Calculated properties

W substituting for one Si atom at a depth of 3.2 Å in Si-terminated Mo3Si(110); BEEF-vdW on rescaled rev-vdW-DF2 geometries (remark: the same calculation in rev-vdW-DF2 missed its lab check on pure metals); energy to replace one silicon atom with tungsten using the elemental solids as reservoirs: 2.11 eV
Br in place of one Si atom 4.5 Å below the Si-terminated hexagonal MoSi2(10-11) surface; BEEF-vdW on rescaled rev-vdW-DF2 geometries (remark: the same calculation in rev-vdW-DF2 missed its lab check on pure metals); formation energy of substitutional Br on the Si site relative to HBr(g) − 1/2 H2(g) and Si(s): 4.60 eV
Mo_Rh in RhSi(011) (structure type MnP, Si termination, depth 3.3 Å), axis convention b < a < c; r2SCAN+rVV10 on rescaled rev-vdW-DF2 geometries (remark: the same calculation in rev-vdW-DF2 missed its lab check on pure metals); energy to replace one rhodium atom with molybdenum using the elemental solids as reservoirs: 2.10 eV
C substituting for one Ru atom at a depth of 1.3 Å in Al-terminated RuAl(100), relaxed C position: off-site; RPBE on rescaled rev-vdW-DF2 geometries (remark: the same calculation in rev-vdW-DF2 missed its lab check on pure metals); substitution energy of C for Ru (C referenced to gas-phase CH4 minus 2 H2, Ru to solid Ru): 4.22 eV; segregation energy ΔE_seg referenced to a like site 4.3 Å beneath the surface (negative values favour this site): 0.06 eV
substitutional F at the W site 3.1 Å below the Si-terminated (112) surface of tetragonal WSi2, relaxed F position: off-site; r2SCAN+rVV10 on rescaled rev-vdW-DF2 geometries (remark: the same calculation in rev-vdW-DF2 missed its lab check on pure metals); formation energy of substitutional F on the W site relative to HF(g) − 1/2 H2(g) and W(s): 3.11 eV; segregation energy ΔE_seg referenced to a like site 5.1 Å beneath the surface (negative values favour this site): -0.75 eV
S substituting for one Nb atom at a depth of 3.3 Å in Si-terminated NbSi2(10-12), relaxed S position: off-site; rev-vdW-DF2 (remark: this method missed its lab check on pure metals; metastable, as a structure with a displaced host atom lies lower); incorporation energy of S in place of Nb (vs. gaseous H2S less H2 for S, crystalline Nb for the removed atom): 3.39 eV; segregation energy ΔE_seg referenced to a like site 4.1 Å beneath the surface (negative values favour this site): -0.37 eV
Ag substituting for one Mo atom at a depth of 4.4 Å in Mo(110); rev-vdW-DF2 (remark: this method missed its lab check on pure metals); energy to replace one molybdenum atom with silver using the elemental solids as reservoirs: 1.85 eV
substitutional Ga at the Ni site 0.3 Å below the Ni/Si-terminated NiSi(111) surface, lattice constants ordered b < a < c, gallium displaced from the site upon relaxation; BEEF-vdW on rescaled rev-vdW-DF2 geometries (remark: the same calculation in rev-vdW-DF2 missed its lab check on pure metals); substitution energy of Ga for Ni (Ga referenced to gas-phase GaH3 minus 3/2 H2, Ni to ferromagnetic bulk Ni): -0.66 eV; segregation energy ΔE_seg referenced to a like site 4.0 Å beneath the surface (negative values favour this site): -1.60 eV
substitutional Mo at the Co site 0.9 Å below the Co/Si-terminated CoSi(100) surface; BEEF-vdW on rescaled rev-vdW-DF2 geometries (remark: the same calculation in rev-vdW-DF2 missed its lab check on pure metals; the clean slab may be magnetic); reaction energy for substituting Mo for Co, consuming solid Mo and forming ferromagnetic solid Co: 1.01 eV
F in place of one N atom in the top plane of the N-terminated ε-TaN(10-11) surface; BEEF-vdW on rescaled rev-vdW-DF2 geometries (remark: the same calculation in rev-vdW-DF2 missed its lab check on pure metals; metastable, as the impurity lies lower away from the site); substitution energy (F taken from gaseous HF minus ½ H2, N returned to gaseous NH3 minus 3/2 H2): 0.65 eV; segregation energy ΔE_seg referenced to a like site 4.8 Å beneath the surface (negative values favour this site): -2.90 eV
Ta in place of one Pd atom in the top plane of the Pd(100) surface; r2SCAN+rVV10 on rescaled rev-vdW-DF2 geometries (remark: the same calculation in rev-vdW-DF2 missed its lab check on pure metals); energy to replace one palladium atom with tantalum using the elemental solids as reservoirs: -2.10 eV; segregation energy ΔE_seg referenced to a like site 3.9 Å beneath the surface (negative values favour this site): 1.13 eV
Si on Ta's site in amorphous TaC, mean over sites; PBEsol on r2SCAN geometries (remark: not checked against measurements; a learned potential made the glass); formation energy of the substitutional atom, bulk Si and Ta references: 2.62 eV
Sn substituting for one Ru atom 2.3 Å beneath the stepped Ru(10-15) surface; rev-vdW-DF2 (remark: this method missed its lab check on pure metals); substitutional defect formation energy with chemical potentials from solid α-Sn and solid Ru: 0.59 eV; segregation energy ΔE_seg referenced to a like site 3.9 Å beneath the surface (negative values favour this site): -0.08 eV
amorphous Ta50N32O18 with one Ta atom replaced by Au, averaged over sites; r²SCAN (remark: not checked against measurements; a learned potential made the glass); formation energy of the substitutional atom, bulk Au and Ta references: 1.97 eV
amorphous WSi2 with one W atom replaced by Si, averaged over sites; RPBE on r2SCAN geometries (remark: not checked against measurements; a learned potential made the glass; the glass settled further at some sites); formation energy of the substitutional atom, bulk Si and W references: 1.49 eV
N_Al in CuAl2(001) (θ phase, Al termination, depth 4.7 Å), relaxed N position: off-site; r2SCAN+rVV10 on rescaled rev-vdW-DF2 geometries (remark: the same calculation in rev-vdW-DF2 missed its lab check on pure metals; metastable, as a structure with a displaced host atom lies lower); energy change on replacing one aluminum atom with nitrogen drawn from gaseous NH3 less 3/2 H2, the removed atom going to solid aluminum: 1.05 eV